First-principles data

| crystal | symmetry | method | remark | electron band mass [m_e] |
|---|---|---|---|---|
| AgBaAsSe3 | P21/m, monoclinic | r2SCAN meta-GGA | doubtful: the gap is so narrow that the bands may be inverted | 0.32 |
| Al5NP4 | Imm2, orthorhombic | r2SCAN+rVV10 | - | 0.42 |
| Sr2As2O2TeSe2 | C2/m | r2SCAN meta-GGA | doubtful | 0.26 |
| TiCu3LiTe4 | P-43m, cubic | HLE16 | doubtful | 2.01 |
| CaInFeF6 | P3m1 | r2SCAN meta-GGA | doubtful | 6.99 |
| Ag2Ba2SeTeF2 | P4mm, tetragonal | TASK | - | 0.42 |
| MgSr5Se4S2 | C2/m, monoclinic | r2SCAN+D4 | doubtful | 0.41 |
| TlCs4Cl5 | I4, tetragonal | DFT-LDA | doubtful | 0.76 |